| Crystal | Case | Method | Remark | Transition level above valence band of Si0.75Ge0.25 (0/-1) [eV] |
|---|---|---|---|---|
| a regular Si-Si bond with added F near the interface of SiO2 on Si0.75Ge0.25(001) strained to Si | 1.5 Å into the Si0.75Ge0.25 from interface 1 | DFT (r2SCAN) | one site in one model; the passivant doesn't stay bonded at the defect; the defect moves or rebonds away from this site; its depth differs with its charge; the same calculation in HSE06 missed its lab check | 0.45 |